First-principles data

With a search for hops corrected in HSE06 (with a learned potential, which alone relaxed some or all structures), we obtain for MgZnSnO$_{4}$ in Imma, #74 (ion: H, by: interstitial, directions: 1) an E$_{m}$ (H_i, lowest-barrier path, HSE06) of 0.25 eV.
Calculations on BaCr$_{2}$O$_{4}$ in Pmmn, #59 with HSE06 (on a learned potential's structures, which DFT didn't relax again where its forces were small, with any size correction from that potential's own relaxations, and in HSE06's lattice) yield an E$_{m}$ (H_i, lowest-barrier path, HSE06) of 0.556 eV.
Calculations on manganese orthovanadate in Cmce, #64 with a search for hops corrected in HSE06 (with a learned potential, which alone relaxed some or all structures) yield an E$_{m}$ (H_i, lowest-barrier path, HSE06) of 0.494 eV.
With a search for hops corrected in HSE06 (with a learned potential, which alone relaxed some or all structures), we obtain for NaLuTi2O6 in Pmc21 (ion: H, by: interstitial, directions: 1) an E$_{m}$ (H_i, lowest-barrier path, HSE06) of 0.492 eV.
With a search for hops corrected in HSE06 (with a learned potential, which alone relaxed some or all structures), we obtain for Mg$_{2}$Mn$_{2}$Nb$_{2}$O$_{9}$ in P-3c1, #165 an E$_{m}$ (H_i, lowest-barrier path, HSE06) of 0.507 eV.
With a search for hops corrected in HSE06 (with a learned potential, which alone relaxed some or all structures), we obtain for orthorhombic calcium zirconate in Pnma, #62 an E$_{m}$ (H_i, lowest-barrier path, HSE06) of 0.542 eV.
Calculations on calcium metagermanate perovskite in Pnma, #62 with a search for hops corrected in HSE06 (with a learned potential, which alone relaxed some or all structures) yield an E$_{m}$ (H_i, lowest-barrier path, HSE06) of 0.458 eV.
With a search for hops corrected in HSE06 (with a learned potential, which alone relaxed some or all structures), we obtain for scandium phosphate in Pnma, #62 (ion: H, by: interstitial, directions: 1) an E$_{m}$ (H_i, lowest-barrier path, HSE06) of 0.249 eV.
With HSE06 (on a learned potential's structures, which DFT didn't relax again where its forces were small, with any size correction from that potential's own relaxations, and in HSE06's lattice), we obtain for orthorhombic strontium cerate an E$_{m}$ (H_i, lowest-barrier path, HSE06) of 0.533 eV.
With a search for hops corrected in HSE06 (with a learned potential, which alone relaxed some or all structures), we obtain for SrWO4 in P4/nbm (ion: H, by: interstitial, directions: 1) an E$_{m}$ (H_i, lowest-barrier path, HSE06) of 0.683 eV.
Calculations on y-yttrium disilicate with HSE06 (on a learned potential's structures, which DFT didn't relax again where its forces were small, with any size correction from that potential's own relaxations, and in HSE06's lattice) yield an E$_{m}$ (H_i, lowest-barrier path, HSE06) of 0.984 eV.
Calculations on praseodymium indate in Pnma, #62 with a search for hops corrected in HSE06 (with a learned potential, which alone relaxed some or all structures) yield an E$_{m}$ (H_i, lowest-barrier path, HSE06) of 0.548 eV.
Calculations on samarium disilicate in Fd-3m, #227 with a search for hops corrected in HSE06 (with a learned potential, which alone relaxed some or all structures) yield an E$_{m}$ (H_i, lowest-barrier path, HSE06) of 0.898 eV.
With HSE06 (on a learned potential's structures, which DFT didn't relax again where its forces were small, with any size correction from that potential's own relaxations, and in HSE06's lattice), we obtain for SrGeO3 in Pm-3m an E$_{m}$ (H_i, lowest-barrier path, HSE06) of 0.293 eV.
With a search for hops corrected in HSE06 (with a learned potential, which alone relaxed some or all structures), we obtain for Sc$_{2}$MoO$_{6}$ in P4$_{2}$/mnm, #136 (ion: H, by: interstitial, directions: 1) an E$_{m}$ (H_i, lowest-barrier path, HSE06) of 1.162 eV.
Calculations on CaSnO3 in R-3 with HSE06 (on a learned potential's structures, which DFT didn't relax again where its forces were small, with any size correction from that potential's own relaxations, and in HSE06's lattice) yield an E$_{m}$ (H_i, lowest-barrier path, HSE06) of 0.836 eV.
With a search for hops corrected in HSE06 (with a learned potential, which alone relaxed some or all structures), we obtain for cubic double perovskite Ba$_{2}$ScTaO$_{6}$ (ion: H, by: interstitial, directions: 1) an E$_{m}$ (H_i, lowest-barrier path, HSE06) of 0.498 eV.
With HSE06 (on a learned potential's structures, which DFT didn't relax again where its forces were small, with any size correction from that potential's own relaxations, and in HSE06's lattice), we obtain for rutile titanium dioxide (ion: H, by: interstitial, directions: 1) an E$_{m}$ (H_i, lowest-barrier path, HSE06) of 0.719 eV.
Calculations on strontium pyrotantalate in Cmcm, #63 with HSE06 (on a learned potential's structures, which DFT didn't relax again where its forces were small, with any size correction from that potential's own relaxations, and in HSE06's lattice) yield an E$_{m}$ (H_i, lowest-barrier path, HSE06) of 0.438 eV.
Calculations on ordered Mg$_{0.2}$Zn$_{0.8}$O in P3m1, #156 with a search for hops corrected in HSE06 (with a learned potential, which alone relaxed some or all structures) (remark: here with no correction for the supercell's size) yield an E$_{m}$ (H_i, lowest-barrier path, HSE06) of 0.745 eV.
Calculations on Sc2TiO5 in Cmcm (ion: H, by: interstitial, directions: 1) with a search for hops corrected in HSE06 (with a learned potential, which alone relaxed some or all structures) yield an E$_{m}$ (H_i, lowest-barrier path, HSE06) of 0.595 eV.
Calculations on BaSrO2 in R-3m with a search for hops corrected in HSE06 (with a learned potential, which alone relaxed some or all structures) yield an E$_{m}$ (H_i, lowest-barrier path, HSE06) of 0.58 eV.
With a search for hops corrected in HSE06 (with a learned potential, which alone relaxed some or all structures), we obtain for wolframite-type magnesium tungstate an E$_{m}$ (H_i, lowest-barrier path, HSE06) of 1.021 eV.